DFT results

* AlHCl₂* → AlHCl* + Cl* on Ir(111): harmonic transition-state theory on RPBE//rev-vdW-DF2 log10 of the reaction probability per collision from the gas (300 °C) 0.0
* reaction Ru(tmm)(CO)3* → Ru(CH2C(CH)CH2)(CO)3* + H* on Ru(0001) precovered with 7.5 H per nm², 1.59 nm² cell, tmm: trimethylenemethane: harmonic transition-state theory on rev-vdW-DF2 (remark: this method missed its lab check on clean surfaces' barriers; may be too fast, as any rise to the separated fragments isn't counted) log10 of the reaction probability per collision from the gas (300 °C, if the layer doesn't block it) 0.0